Calculated properties

Crystal; System; Method; Remark; Ti 2p3/2 core-level binding energy (CLBE, from the surface's pre-adsorption vacuum level, aligned to one measured peak) [eV]
clean rutile TiO2(110); "surface Ti atom (bonded to 5 O, and to C of the adsorbate; 0.9 Å below the adsorbate-free surface's top heavy atom) beside the adsorbed product of the step AlMe3 → AlMe2* + Me*, surface concentration Γ = 0.87 nm⁻²"; HSE06 ΔSCF on r²SCAN+rVV10 geometries; "its lab check passed, but had no case like this; its calibration, in a metal, may not carry over; the product may have lower forms; less sure, as electrons probably drifted into a level that the hole pulls down; less sure for a transition metal in a compound"; 463.51